Computed values

Within r2SCAN, zinc on the gallium site (site 2 of 4) in InGa2AsSb2 (space group P3m1, no. 156) (1 in every 12 substituted) (remark: doubtful) is found to have a ΔE_sub of 0.34 eV.

Within N12, silicon on the phosphorus site in chalcopyrite ZnSnP2 (1 in every 16 substituted) (remark: doubtful: it includes the strain energy of another functional's geometry) is found to have a ΔE_sub of 1.65 eV.

Within r2SCAN, cadmium on the gallium site (site 2 of 2) in β-Ga2Se3 (1 in every 20 substituted) is found to have a ΔE_sub of 0.96 eV.

Gold on the platinum site (next to 4 Al, 4 Ni and 4 Pt) in Pt4Ni3Al2 (space group C2/m, no. 12) (1 in every 16 substituted) was studied in SevenNet-0 (machine-learned potential), where its ΔE_sub equals 0.83 eV.

Within r2SCAN, hafnium on the scandium site in ScRhCu4 (space group F-43m, no. 216) (1 in every 4 substituted) is found to have a ΔE_sub of 0.01 eV.

Tin on the aluminum site in ScTiCu4GaAl (space group P4/mmm, no. 123) (1 in every 4 substituted) was studied in r2SCAN, where its ΔE_sub equals 0.84 eV.

Zinc on the gallium site in Mo3GaSe3 (space group P63/m, no. 176) (1 in every 4 substituted) was studied in r²SCAN+rVV10 (remark: doubtful), where its ΔE_sub equals 0.52 eV.

Nickel on the chromium site in TaNb2CrN2 (space group P4/nmm, no. 129) (1 in every 8 substituted) was studied in r2SCAN, where its ΔE_sub equals 0.96 eV.

Within PBEsol, nitrogen on the oxygen site (site 1 of 3) in LiBa5Nb4O15 (space group R-3m, no. 166) (1 in every 15 substituted) is found to have a ΔE_sub of 2.92 eV.

Within WC, Ga substituting for Si (6-fold site) in Zr2Ni12Si7 (space group P-3) (1 in 14) (remark: doubtful: it includes the strain energy of another functional's geometry) is found to have a ΔE_sub of 0.46 eV.

Zinc on the silicon site in BaCuAlSi2 (space group I-4m2, no. 119) (1 in every 10 substituted) was studied in r²SCAN+SOC (remark: doubtful: it includes the strain energy of another functional's geometry), where its ΔE_sub equals 0.04 eV.

Within HSE06, nickel on the palladium site in Sr2PdAuIn4 (space group Amm2, no. 38) (1 in every 4 substituted) is found to have a ΔE_sub of 1.37 eV.

Hg substituting for Zn in Mg3Sc2Au2Zn (space group P-4m2) (1 in 4) was studied in SevenNet-0 (machine-learned potential), where its ΔE_sub equals -0.04 eV.

Within r2SCAN, Fe substituting for Ni in PtNiCuAl (space group Pmmm) (1 in 8) is found to have a ΔE_sub of 0.78 eV.

Ag substituting for Al in MgAl2O4 (space group Cmcm) (1 in 12) was studied in PBEsol, where its ΔE_sub equals 9.18 eV.

Al substituting for Ti in MoSi2-type Ti2Pd (space group I4/mmm) (1 in 18) was studied in SG4 (remark: doubtful: it includes the strain energy of another functional's geometry), where its ΔE_sub equals -0.42 eV.

Platinum on the ruthenium site in LaRu2Ga2 (space group I4/mmm, no. 139) (1 in every 10 substituted) was studied in HSE06, where its ΔE_sub equals -1.75 eV.

Within HSE06, tungsten on the titanium site (next to 8 Ga and 4 Ti) in Ti3Ga5 (space group Pmmm, no. 47) (1 in every 12 substituted) is found to have a ΔE_sub of 1.26 eV.

Si substituting for As (site 1 of 4) in anorpiment (As2S3) (space group P-1) (1 in 16) was studied in rVV10, where its ΔE_sub equals 0.12 eV.

Within PBEsol, tungsten on the palladium site in TiPd2 (space group I4/mmm, no. 139) (1 in every 18 substituted) is found to have a ΔE_sub of 2.26 eV.

Cadmium on the indium site in TaRu2In (space group P4/mmm, no. 123) (1 in every 8 substituted) was studied in r2SCAN, where its ΔE_sub equals 0.19 eV.

Within SevenNet-l3i5 (machine-learned potential), boron on the carbon site (site 1 of 3) in TiHfCN (space group P4mm, no. 99) (1 in every 12 substituted) is found to have a ΔE_sub of 1.36 eV.

Mercury on the indium site in InAl3As2Sb2 (space group Cm, no. 8) (1 in every 4 substituted) was studied in PBEsol, where its ΔE_sub equals 0.88 eV.

Within HSE06, lithium on the zinc site in Ba2PtCuZn6 (space group R-3m, no. 166) (1 in every 18 substituted) is found to have a ΔE_sub of 0.11 eV.